{"formula": "4H-SiC", "case": "Sb on the C site (SbC), 4H polytype, C(h) site, q = +1, no phonon-carrier scattering, defect concentration 1×10²⁰ cm⁻³", "xc": "r2SCAN + T-matrix and Boltzmann transport", "remark": "this method missed its lab check on dopants that give free carriers; the defect's scattering is probably a little low", "avg. phonon-defect relaxation rate 1/τ_def (f = 2 THz) [ns⁻¹]": 1.9, "avg. phonon-defect relaxation rate 1/τ_def (f = 3 THz) [ns⁻¹]": 24, "avg. phonon-defect relaxation rate 1/τ_def (f = 4 THz) [ns⁻¹]": 580, "avg. phonon-defect relaxation rate 1/τ_def (f = 6 THz) [ns⁻¹]": 83, "avg. phonon-defect relaxation rate 1/τ_def (f = 8 THz) [ns⁻¹]": 110, "avg. phonon-defect relaxation rate 1/τ_def (f = 12 THz) [ns⁻¹]": 110}